r²SCAN+U gives K3MnRe2O9 (space group P-3m1) a 2p orbital population per O atom (occupied states) of 4.9 and a band center ε_2p − EF of occupied O states of -4.51 eV.
r²SCAN+rVV10 gives orthorhombic Sn5Sb4Te (space group Immm, #71) an imaginary part of the interband dielectric function at 3 eV of 7.5 and an imaginary part of the interband dielectric function at 5 eV of 2.7.
r²SCAN gives Ca3Ga2Al4 (space group C2/m) an imaginary part of the interband dielectric function at 3 eV of 16 and an imaginary part of the interband dielectric function at 5 eV of 4.7.
r²SCAN gives monoclinic NaLiRuF6 (space group C2/c, #15) an energy above the ground-state hull of 10 meV/atom, a cohesive energy of 4.12 eV atom⁻¹ and a ρ of 3.61 g/cc.
r²SCAN gives tetragonal Pd2NiAl (space group I4/mmm, #139) a ρ of 9.26 g/cc.
r²SCAN predicts that tetragonal ZrPt5Zn4 (space group P4/mmm, #123) has an on-site magnetic moment m_Zr of 0.29 μ_B.
r²SCAN+rVV10 gives tetragonal RbTlCl2 (space group P4/mmm, #123) an in-plane electron effective mass m*ab of 0.37 mₑ and a c-axis electron effective mass of 0.21 mₑ.
r²SCAN predicts that trigonal Ba2In6Sn (space group P-3m1, #164) has a reflectance at 450 nm of 64 %, a reflectance at 550 nm of 60 %, a reflectance at 633 nm of 66 % and a reflectance at 650 nm of 67 %.
r²SCAN predicts that In8Sn (space group I4/mmm) (remark: metallic, and in good metals electrons carry most of the heat) has a B/G ratio of 7.75, a longitudinal speed of sound of 2.63 km s⁻¹, a transverse wave speed cT of 0.87 km s⁻¹, a Debye velocity of 0.99 km s⁻¹, a TD of 99 K and a minimum lattice thermal conductivity of 0.28 W/mK.
r²SCAN gives orthorhombic CaZnGa2 (space group Cmcm, #63) a bare intraband plasma frequency ħω_p of 4.53 eV, a smallest principal Drude plasma energy ħω_p of 4.37 eV, an energy of the lowest-lying plasmon of 13.26 eV, a −ε′/ε″ (633 nm) of 0.11, a solar energy absorption of an opaque layer of 38 % and a luminous transmittance T_lum for a 10 nm thin film of 17 %.
r²SCAN+rVV10 gives triclinic C3H6K2N10O4 (space group P-1, #2) a distance between the nearest oxygen and hydrogen atoms of 0.97 angstrom, a nearest-neighbour spacing d(N–N) of 1.13 angstrom, a distance between the nearest oxygen and nitrogen atoms of 1.31 angstrom, a distance between the nearest carbon and nitrogen atoms of 1.33 angstrom and a distance between the nearest potassium and oxygen atoms of 2.69 angstrom.
HSE06 predicts that triclinic SrCo2(PO4)2 (space group P-1, #2) has a maximum magnitude of the atomic-sphere moment μ(Co) of 2.60 μ_B.